DFT results

Calculations on vacant N site near the boundary between SiO2 and GaN(1-100) (1.7 Å into the GaN from interface 1, site bonded to 4 Ga) with HSE06 hybrid DFT (remark: one site in one model; the defect moves or rebonds away from this site; includes a wider rearrangement of the stack; its rebonding leaves an atom further out short of a bond; this method missed its lab check; includes rebonding) yield a position of the vertical +3 → +2 level above the top of the valence band of GaN of 2.32 eV, an E(q = +2, geometry of q = +3) − E(q = +2, relaxed geometry) of 2.28 eV and a total mass-weighted displacement, +3/+2 of 11.8 amu^½ Å.
Calculations on Ga vacancy (V_Ga) near the heterojunction of pseudomorphic Al0.5Ga0.5N with GaN(0001) (d = 4.1 Å from interface 1 into Al0.5Ga0.5N, the Ga face (0001) of GaN against Al0.5Ga0.5N, 4-fold N coordination) with HSE06 hybrid DFT (remark: one site in one model; a metastable level; the defect moves or rebonds away from this site; this method missed its lab check; includes rebonding) yield a position of the vertical +3 → +2 level above the top of the valence band of GaN of 2.15 eV, an E(q = +2, geometry of q = +3) − E(q = +2, relaxed geometry) of 1.12 eV, a position of the vertical +2 → +3 level above the top of the valence band of GaN of -0.14 eV, an E(q = +3, geometry of q = +2) − E(q = +3, relaxed geometry) of 1.17 eV and a total mass-weighted displacement, +3/+2 of 4.1 amu^½ Å.
Calculations on interstitial O near the interface of Al2SiO5 on GaN(0001) (3.1 Å into the amorphous Al2SiO5 from interface 2, the N face, (000-1), of GaN against Al2SiO5, bonded to 1 Al + 1 O at charge +1, bonded to 1 Al + 1 Si at charge -2) with HSE06 hybrid DFT (remark: one site in one model; a metastable level; includes a wider rearrangement of the stack; the defect moves or rebonds away from this site; this method missed its lab check; includes rebonding) yield a position of the vertical -1 → -2 level above the top of the valence band of GaN of 3.96 eV, an E(q = -2, geometry of q = -1) − E(q = -2, relaxed geometry) of 2.27 eV and a total mass-weighted displacement, -1/-2 of 10.0 amu^½ Å.
Calculations on vacant N site near the boundary between HfO2 and GaN(0001) (d = 1.5 Å from interface 1 into GaN, (0001) Ga-face of GaN abutting HfO2, NN: 4 Ga) with HSE06 hybrid DFT (remark: one site in one model; one charge is only metastable; the defect moves or rebonds away from this site; includes a wider rearrangement of the stack; this method missed its lab check; includes rebonding) yield a position of the vertical 0 → +1 level above the top of the valence band of GaN of 1.77 eV, an E(q = +1, geometry of q = 0) − E(q = +1, relaxed geometry) of 2.94 eV and a total mass-weighted displacement, +1/0 of 23.3 amu^½ Å.
With HSE06 hybrid DFT, we obtain for a Ga vacancy near the interface of pseudomorphic Al0.25Ga0.75N on GaN(0001) (6.1 Å into the Al0.25Ga0.75N from interface 2, the N face, (000-1), of GaN against Al0.25Ga0.75N, at a site bonded to 4 N) (remark: one site in one model; a metastable level; the defect moves or rebonds away from this site; includes a wider rearrangement of the stack; not converged with the cell's size; this method missed its lab check; includes rebonding) a position of the vertical +3 → +2 level above the top of the valence band of GaN of 2.05 eV, an E(q = +2, geometry of q = +3) − E(q = +2, relaxed geometry) of 1.08 eV, a position of the vertical +2 → +3 level above the top of the valence band of GaN of -0.17 eV, an E(q = +3, geometry of q = +2) − E(q = +3, relaxed geometry) of 1.13 eV and a total mass-weighted displacement, +3/+2 of 4.2 amu^½ Å.
Calculations on an O interstitial near the Al2O3/GaN(0001) interface (3.2 Å into the GaN from interface 1, the Ga face, (0001), of GaN against Al2O3, bonded to 4 Ga at charge +2, bonded to 2 Ga + 1 N at charge 0) with HSE06 hybrid DFT (remark: one site in one model; a metastable level; includes a wider rearrangement of the stack; the defect moves or rebonds away from this site; this method missed its lab check; includes rebonding) yield a position of the vertical +2 → +1 level above the top of the valence band of GaN of 2.29 eV, an E(q = +1, geometry of q = +2) − E(q = +1, relaxed geometry) of 1.00 eV, a position of the vertical +1 → +2 level above the top of the valence band of GaN of 0.15 eV, an E(q = +2, geometry of q = +1) − E(q = +2, relaxed geometry) of 1.15 eV and a total mass-weighted displacement, +2/+1 of 3.8 amu^½ Å.